Computed values

Within DFT (LDA), the (10-10) surface of Ca2CdO3 (P-3m1) (8.8 Å film) is found to have a theoretical smallest direct gap of 1.009 eV.
Within HSE12s, a free-standing 2D crystal of LaFAt2 (No. 160) (4 layers) is found to have a theoretical smallest direct gap of 3.099 eV.
Within DFT-HSE06, the (110) facet of Sc2InAlN4 (No. 123) (6.7 Å film) is found to have a theoretical smallest direct gap of 1.379 eV.
The (11-20) surface of SrAlSiH (P3m1) (12.6 Å film) was studied in HLE17, where its theoretical smallest direct gap equals 1.355 eV.
Within HSEsol+SOC, a free-standing 2D crystal of SnAs (No. 160) (1 layer) is found to have a theoretical smallest direct gap of 1.787 eV.
The (11-20) facet of HgBiAs (No. 156) (4.1 Å film) was studied in DFT-r2SCAN, where its theoretical smallest direct gap equals 0.527 eV.
The (100) facet of beta-AgGaO2 (10.9 Å film) was studied in DFT (LDA), where its theoretical smallest direct gap equals 0.477 eV. Experimentally, bulk AgGaO2 (β, Pna21) has a band gap of 2.1 eV.
SnP2O6F2 (No. 147) was studied in HSE06+D3, where its theoretical smallest direct gap equals 6.928 eV.
In5GaP6 (C2) was studied in DFT-r2SCAN, where its theoretical smallest direct gap equals 1.165 eV.
Within DFT-PBEsol, the (100) surface of Ba2MgB2S6 (C2/m) (5.0 Å film) is found to have a theoretical smallest direct gap of 2.115 eV.
The (100) facet of Mg2CdS2Se (No. 36) (18.5 Å film) was studied in HISS, where its theoretical smallest direct gap equals 3.962 eV.
Zr2Sn3S3Se7 (No. 8) was studied in DFT-r2SCAN, where its theoretical smallest direct gap equals 0.799 eV.
Ga2NP (No. 26) was studied in DFT-PBEsol (remark: doubtful: the gap is so narrow that the bands may be crossed or inverted), where its theoretical smallest direct gap equals 0.184 eV.
Within WC, the (11-20) facet of ordered In0.6Al0.4Sb (No. 160) (6.8 Å film) is found to have a theoretical smallest direct gap of 0.441 eV.
Within PBE0@PBE, a free-standing 2D crystal of InGa2TeSe2 (No. 8) (2 layers) is found to have a theoretical smallest direct gap of 2.396 eV.
In3AsS3 (Cm) was studied in DFT-PBEsol, where its theoretical smallest direct gap equals 0.353 eV.